According to r2SCAN, the H_i defect in monoclinic HfO2 in P21/c, #14 (spin magnetic moments of 1 and 0 μB in charge states 0 and -1, respectively) (remark: one charge is never the lowest (negative U); such energies were too low in their lab check) has an Eem^vert (e⁻ capture, initial q = 0) of 0.69 eV and a Franck-Condon photoionization energy for electron release from charge -1 of 4.09 eV.